DFT results

crystal & symmetry & system & method & remark & ΔH$_f$ [eV/atom] \\
\hline
rhombohedral SrNiCu$_2$ & R3m, no. 160 & - & DFT-PBEsol & - & 0.0 \\
Zr2CuAsP & P3m1 & 2 + 2 superlattice & MS2 & doubtful: it includes the strain energy of another functional's geometry & -1.0 \\
rhombohedral HfTiC & R3m, no. 160 & (1+1) SL & MS-PBEl & doubtful: it includes the strain energy of another functional's geometry & -0.7 \\
tetragonal MgAgP & P4/nmm, no. 129 & - & DFT-HSE06 & - & -0.3 \\
B2 RhIn & - & - & OFR2 & - & -0.4 \\
hexagonal AgHgAl$_2$O$_4$ & P$\bar{6}$m2, no. 187 & - & rSCAN & doubtful: it includes the strain energy of another functional's geometry & -2.2 \\
monoclinic K$_2$Rh$_2$SeS$_3$ & Cm, no. 8 & - & AM05 & doubtful: it includes the strain energy of another functional's geometry & -0.7 \\
SnZnS$_2$ & - & isolated sheet & rVV10 & - & -0.5 \\
orthorhombic Cu$_2$Sn & Pnma, no. 62 & - & MS-B86bl & doubtful: it includes the strain energy of another functional's geometry & 0.1 \\
InGaAsSb & P2221 & - & r2SCAN+D3(BJ) & doubtful: it includes the strain energy of another functional's geometry & -0.3 \\
rhombohedral NbTaCo$_3$Ag & R3m, no. 160 & - & r2SCAN+rVV10 & doubtful: it includes the strain energy of another functional's geometry & 0.3 \\
monoclinic NbAsP & P2/m, no. 10 & (1+1) SL & TM & - & -0.7 \\